With r²SCAN+U, we obtain for SrV(AsO$_{4}$)$_{2}$ [C2/m] a number of electrons in occupied 2p states per O atom of 5.0 and a DOS-weighted average of E − E$_{VBM}$ over occupied O 2p states of -3.12 eV.
Calculations on Cu$_{3}$Ag [P6$_{3}$/mmc] with r²SCAN yield a number of electrons in occupied 3d states per Cu atom of 9.8, an occupied Cu 3d band centre relative to E$_{F}$ of -2.75 eV, a number of electrons in occupied 4d states per Ag atom of 9.8 and an occupied Ag 4d band centre relative to E$_{F}$ of -5.35 eV.
Calculations on Sr$_{2}$Pd$_{4}$CuAs$_{3}$ [P$\bar{4}$m2] with r²SCAN yield a number of electrons in occupied 4p states per As atom of 3.9 and an occupied As 4p band centre relative to E$_{F}$ of -3.56 eV.
Calculations on Ba$_{2}$EuReO$_{6}$ [I4/m] with r²SCAN yield a number of electrons in occupied 5d states per Re atom of 4.1, an occupied Re 5d band centre relative to E$_{F}$ of -5.75 eV, a number of electrons in occupied 2p states per O atom of 5.0 and an occupied O 2p band centre relative to E$_{F}$ of -4.53 eV.
Calculations on Na$_{2}$SrBe$_{2}$F$_{8}$ [R$\bar{3}$m] with r²SCAN yield a number of electrons in occupied 2p states per F atom of 5.7 and a DOS-weighted average of E − E$_{VBM}$ over occupied F 2p states of -1.34 eV.
Calculations on MnCm6Si2S14 [P3] with r²SCAN yield a number of electrons in occupied 3p states per S atom of 4.6 and a DOS-weighted average of E − E$_{VBM}$ over occupied S 3p states of -2.86 eV.
Calculations on ScUSe$_{3}$ [Cmcm] with r²SCAN yield a number of electrons in occupied 3d states per Sc atom of 1.7, a number of electrons in occupied 6d states per U atom of 2.1, a number of electrons in occupied 5f states per U atom of 3.1, an occupied U 5f band centre relative to E$_{F}$ of -0.64 eV, a number of electrons in occupied 4p states per Se atom of 4.6 and an occupied Se 4p band centre relative to E$_{F}$ of -3.60 eV.
Calculations on YSc2Rh4Zn [R-3m] with r²SCAN yield a number of electrons in occupied 3d states per Zn atom of 10 and an occupied Zn 3d band centre relative to E$_{F}$ of -7.03 eV.
With r²SCAN, we obtain for ZrPdAs$_{2}$ [P4/nmm] a number of electrons in occupied 4d states per Zr atom of 3.0, an occupied Zr 4d band centre relative to E$_{F}$ of -2.86 eV, a number of electrons in occupied 4d states per Pd atom of 9.3, an occupied Pd 4d band centre relative to E$_{F}$ of -3.16 eV, a number of electrons in occupied 4s states per As atom of 1.6 and an occupied As 4s band centre relative to E$_{F}$ of -11.50 eV.
With r²SCAN, we obtain for Ni2RhB [Cmcm] a number of electrons in occupied 3d states per Ni atom of 8.8, an occupied Ni 3d band centre relative to E$_{F}$ of -2.08 eV, a number of electrons in occupied 4d states per Rh atom of 8.3, an occupied Rh 4d band centre relative to E$_{F}$ of -3.02 eV, a number of electrons in occupied 2p states per B atom of 2.6 and an occupied B 2p band centre relative to E$_{F}$ of -4.91 eV.
Calculations on LaY2MgC [P4/mmm] with r²SCAN yield a number of electrons in occupied 5d states per La atom of 2.4, an occupied La 5d band centre relative to E$_{F}$ of -1.30 eV, a number of electrons in occupied 4f states per La atom of 0.1, an occupied La 4f band centre relative to E$_{F}$ of -1.09 eV, a number of electrons in occupied 4d states per Y atom of 2.0 and an occupied Y 4d band centre relative to E$_{F}$ of -1.38 eV.
With r²SCAN, we obtain for tetragonal CeRu2P2 [I4/mmm, #139] a number of electrons in occupied 3p states per P atom of 3.3 and an occupied P 3p band centre relative to E$_{F}$ of -5.28 eV.
With r²SCAN+rVV10, we obtain for Rb$_{2}$HgI$_{2}$Cl$_{2}$ [P2$_{1}$/m] a number of electrons in occupied 4p states per Rb atom of 6.0, a DOS-weighted average of E − E$_{VBM}$ over occupied Rb 4p states of -9.33 eV, a number of electrons in occupied 5d states per Hg atom of 10, a DOS-weighted average of E − E$_{VBM}$ over occupied Hg 5d states of -5.70 eV, a number of electrons in occupied 5p states per I atom of 5.5 and a DOS-weighted average of E − E$_{VBM}$ over occupied I 5p states of -0.93 eV.
Calculations on NaSi$_{2}$O$_{4}$(OH)·H$_{2}$O [Fdd2] with r²SCAN yield a number of electrons in occupied 1s states per H atom of 0.4, a DOS-weighted average of E − E$_{VBM}$ over occupied H 1s states of -5.97 eV, a number of electrons in occupied 3p states per Si atom of 0.9, a DOS-weighted average of E − E$_{VBM}$ over occupied Si 3p states of -4.48 eV, a number of electrons in occupied 2p states per O atom of 5.2 and a DOS-weighted average of E − E$_{VBM}$ over occupied O 2p states of -2.63 eV.
With r²SCAN, we obtain for Ag$_{2}$InSn$_{2}$ [P$\bar{1}$] a number of electrons in occupied 5s states per Sn atom of 1.6, an occupied Sn 5s band centre relative to E$_{F}$ of -6.92 eV, a number of electrons in occupied 5p states per Sn atom of 2.6 and an occupied Sn 5p band centre relative to E$_{F}$ of -3.00 eV.
Calculations on Ba$_{3}$Pd$_{4}$Cu$_{4}$ [I$\bar{4}$3m] with r²SCAN yield a number of electrons in occupied 5p states per Ba atom of 6.0, an occupied Ba 5p band centre relative to E$_{F}$ of -13.75 eV, a number of electrons in occupied 4d states per Pd atom of 9.6, an occupied Pd 4d band centre relative to E$_{F}$ of -2.68 eV, a number of electrons in occupied 3d states per Cu atom of 9.8 and an occupied Cu 3d band centre relative to E$_{F}$ of -2.30 eV.
With r²SCAN, we obtain for ScRuSb$_{2}$ [P4/nmm] a number of electrons in occupied 5p states per Sb atom of 3.4 and an occupied Sb 5p band centre relative to E$_{F}$ of -3.60 eV.
Calculations on C$_{4}$H$_{4}$BrCuO$_{4}$PS [P2$_{1}$/c] with r²SCAN+rVV10 yield a number of electrons in occupied 3d states per Cu atom of 9.2, a DOS-weighted average of E − E$_{VBM}$ over occupied Cu 3d states of -1.88 eV, a number of electrons in occupied 1s states per H atom of 0.5, a DOS-weighted average of E − E$_{VBM}$ over occupied H 1s states of -7.01 eV, a number of electrons in occupied 2p states per C atom of 2.8 and a DOS-weighted average of E − E$_{VBM}$ over occupied C 2p states of -4.41 eV.
Calculations on Y2CoPt3Si4 [P-4m2] with r²SCAN yield a number of electrons in occupied 4d states per Y atom of 2.2, an occupied Y 4d band centre relative to E$_{F}$ of -2.91 eV, a number of electrons in occupied 3d states per Co atom of 7.9, an occupied Co 3d band centre relative to E$_{F}$ of -2.04 eV, a number of electrons in occupied 5d states per Pt atom of 8.9 and an occupied Pt 5d band centre relative to E$_{F}$ of -4.79 eV.
Calculations on Cs$_{2}$HgIBr$_{3}$ [P2$_{1}$/m] with r²SCAN+rVV10 yield a number of electrons in occupied 4p states per Br atom of 5.7 and a DOS-weighted average of E − E$_{VBM}$ over occupied Br 4p states of -1.17 eV.
With r²SCAN, we obtain for Sc4RuIr2Sn [R-3m] a number of electrons in occupied 5s states per Sn atom of 1.4, an occupied Sn 5s band centre relative to E$_{F}$ of -8.36 eV, a number of electrons in occupied 5p states per Sn atom of 3.1 and an occupied Sn 5p band centre relative to E$_{F}$ of -3.31 eV.
With r²SCAN, we obtain for Rh$_{5}$Zn$_{2}$InB$_{2}$ [P4/mbm] a number of electrons in occupied 5p states per In atom of 2.2, an occupied In 5p band centre relative to E$_{F}$ of -3.86 eV, a number of electrons in occupied 2p states per B atom of 2.4 and an occupied B 2p band centre relative to E$_{F}$ of -4.82 eV.
Calculations on PdTe [R3m] with r²SCAN yield a number of electrons in occupied 4d states per Pd atom of 9.2, an occupied Pd 4d band centre relative to E$_{F}$ of -3.46 eV, a number of electrons in occupied 5s states per Te atom of 1.8, an occupied Te 5s band centre relative to E$_{F}$ of -12.03 eV, a number of electrons in occupied 5p states per Te atom of 4.1 and an occupied Te 5p band centre relative to E$_{F}$ of -3.80 eV.
Calculations on Ti$_{2}$PdAu$_{2}$ [Cmcm] with r²SCAN yield a number of electrons in occupied 3d states per Ti atom of 2.8, an occupied Ti 3d band centre relative to E$_{F}$ of -1.77 eV, a number of electrons in occupied 4d states per Pd atom of 9.2, an occupied Pd 4d band centre relative to E$_{F}$ of -3.57 eV, a number of electrons in occupied 5d states per Au atom of 9.6 and an occupied Au 5d band centre relative to E$_{F}$ of -5.09 eV.